Calculated properties

Crystal & Space group & Case & Functional & Result \\
\hline
Zr$_5$As$_4$ & P6$_3$/mcm & same cell size and shape as Zr$_5$Sb$_4$ & DFT (r2SCAN) & mean density of states in a window of roughly ±0.4 eV centred on E$_F$ 0.597 states/eV per atom \\
Cu$_2$Ca$_3$O$_4$Cl$_2$ & I4/mmm & (100)-plane biaxial strain: +2% & DFT (r2SCAN) & mean density of states in a window of roughly ±0.4 eV centred on E$_F$ 0.144 states/eV per atom; E(ε) − E(0) 3.856 meV/atom; ⟨σ$_∥$⟩ (tension positive) 2.320 GPa \\
Mn2Au10AlIn & I4/mmm & no spin & BEEF-vdW & mean density of states in a window of roughly ±0.4 eV centred on E$_F$ 1.410 states/eV per atom; total energy relative to the ferromagnetically initialized calculation 2444 meV per Mn atom \\
Al$_6$Fe$_5$Mn & P4/mmm & +1.12% [110]/[001] shear strain & rMS-RPBEl & mean density of states in a window of roughly ±0.4 eV centred on E$_F$ 0.934 states/eV per atom; spin polarization ratio near the Fermi energy -62.14 %; largest atomic spin magnetic moment 2.386 μ_B \\
Al$_3$AgTi$_2$ & P6$_3$/mmc & - & WC & mean density of states in a window of roughly ±0.4 eV centred on E$_F$ 0.814 states/eV per atom; spin polarization ratio near the Fermi energy -10.05 %; largest atomic spin magnetic moment 0.363 μ_B \\
SnTaSi$_4$CGe$_5$ & R3 & - & optB86b-vdW & mean density of states in a window of roughly ±0.4 eV centred on E$_F$ 0.431 states/eV per atom \\
copper germanium telluride & Cc & - & DFT (r2SCAN) & mean density of states in a window of roughly ±0.4 eV centred on E$_F$ 0.195 states/eV per atom; ΔE relative to the Imm2 configuration 2.253 meV/atom \\
Al$_4$Ga$_2$N$_3$As$_3$ & Cm & uniaxial [010] strain of +2%, laterally clamped & DFT-PBEsol & mean density of states in a window of roughly ±0.4 eV centred on E$_F$ 0.113 states/eV per atom; E(ε) − E(0) 3.356 meV/atom; σ$_{uniaxial}$ (tensile > 0) 3.287 GPa \\
SnCd$_2$La$_5$ & I4/mcm & - & AM05 & mean density of states in a window of roughly ±0.4 eV centred on E$_F$ 1.357 states/eV per atom \\
PdPtFe$_6$ & Cm & - & hybrid DFT (HSE06) & mean density of states in a window of roughly ±0.4 eV centred on E$_F$ 0.346 states/eV per atom; spin polarization ratio near the Fermi energy -54.30 %; largest atomic spin magnetic moment 3.235 μ_B \\
CrGa & Pm-3m & +0.8% uniaxial strain along [111] & MS0 & mean density of states in a window of roughly ±0.4 eV centred on E$_F$ 0.435 states/eV per atom; largest atomic spin magnetic moment 3.451 μ_B \\
Ni$_5$Ba$_6$S$_{15}$ & R32 & - & DFT (LDA) & mean density of states in a window of roughly ±0.4 eV centred on E$_F$ 0.616 states/eV per atom \\
TaPtSi & Pnma & +0.75% biaxial strain in the (001) plane & DFT (r2SCAN) & mean density of states in a window of roughly ±0.4 eV centred on E$_F$ 0.477 states/eV per atom; E(ε) − E(0) 1.839 meV/atom; ⟨σ$_∥$⟩ (tension positive) 2.613 GPa \\
Cu$_2$CaO$_3$ & Pmmn & +1.5% uniaxial deformation along [100] & DFT-PBEsol & mean density of states in a window of roughly ±0.4 eV centred on E$_F$ 0.284 states/eV per atom; E(ε) − E(0) 1.260 meV/atom; σ$_{uniaxial}$ (tensile > 0) 2.210 GPa \\
Ag$_9$Cr$_2$Ti & P4/mmm & same cell size and shape as TiCr$_2$Pt$_9$ & optPBE-vdW & mean density of states in a window of roughly ±0.4 eV centred on E$_F$ 0.581 states/eV per atom; spin polarization ratio near the Fermi energy 8.47 %; largest atomic spin magnetic moment 3.754 μ_B \\
Ta3VC2P2 & P-3m1 & - & DFT (r2SCAN) & mean density of states in a window of roughly ±0.4 eV centred on E$_F$ 0.356 states/eV per atom \\
Sn$_2$CuAu$_7$Ag & Cm & -2.25% uniaxial deformation along [100] & vdW-DF3-opt2 & mean density of states in a window of roughly ±0.4 eV centred on E$_F$ 0.317 states/eV per atom \\
Ru4Rh2NiAl7 & C2/m & - & DFT-PBEsol & mean density of states in a window of roughly ±0.4 eV centred on E$_F$ 0.335 states/eV per atom \\
Y4CoPtPd & P2/m & - & hybrid DFT (HSE06) & mean density of states in a window of roughly ±0.4 eV centred on E$_F$ 0.483 states/eV per atom \\
PbRh$_2$Cr & I4/mmm & +2% biaxial strain parallel to (001), zero out-of-plane strain & DFT (r2SCAN) & mean density of states in a window of roughly ±0.4 eV centred on E$_F$ 0.607 states/eV per atom; largest atomic spin magnetic moment 3.478 μ_B; E(ε) − E(0) 12.83 meV/atom; ⟨σ$_∥$⟩ (tension positive) 6.244 GPa \\
InNi$_{12}$Si$_3$ & P4/mmm & - & WC & mean density of states in a window of roughly ±0.4 eV centred on E$_F$ 0.834 states/eV per atom \\
PtTi$_2$HfSe$_8$ & P2/m & +1.2% [100]/[010] shear strain & rev-vdW-DF2 & mean density of states in a window of roughly ±0.4 eV centred on E$_F$ 0.365 states/eV per atom; E(ε) − E(0) 0.368 meV/atom; shear stress σ$_s$ 0.431 GPa \\
trüstedtite (trinickel tetraselenide) & - & (001)-plane biaxial strain: +0.5% & DFT (LDA) & mean density of states in a window of roughly ±0.4 eV centred on E$_F$ 0.660 states/eV per atom \\
Ni$_3$Pd & Imm2 & antiferromagnetic order between adjacent (100) planes & DFT-PBEsol & mean density of states in a window of roughly ±0.4 eV centred on E$_F$ 2.464 states/eV per atom; largest atomic spin magnetic moment 0.000 μ_B; energy with respect to the ferromagnetically initialized state 62.40 meV per Ni atom \\